Computed values

## MgZr2Zn6 (#191)
r2SCAN results
zz component of the Mg electric-field-gradient tensor in its principal axis system: -0.70 ×10²¹ V/m²
Mg quadrupolar asymmetry parameter η_Q: 0.00
unsigned quadrupole coupling constant (QCC) of Mg: 3.39 MHz
highest Mg NQR frequency: 1.02 MHz
zz component of the Zr electric-field-gradient tensor in its principal axis system: -9.23 ×10²¹ V/m²
Zr quadrupolar asymmetry parameter η_Q: 0.00

## Ir3Ga (#139)
r2SCAN results
interband part of Im ε(ω) at a photon energy of 3 eV: 25
interband part of Im ε(ω) at a photon energy of 5 eV: 8.5

## C15H10AgN5O4 (#4)
r2SCAN+rVV10 results
elastic tensor component C44: 5.0 GPa
elastic tensor component C55: 3.6 GPa
elastic tensor component C66: 9.2 GPa
elastic tensor component C15: 0.1 GPa
elastic tensor component C25: 1.8 GPa
elastic tensor component C35: 4.5 GPa

## K3Sb(NO3)3F3 (#36)
r2SCAN results
E above hull: 52 meV per atom
cohesion energy: 3.88 eV per atom
crystal density: 2.81 g/cc
heat of formation with spin-orbit effects included: -1.365 eV per atom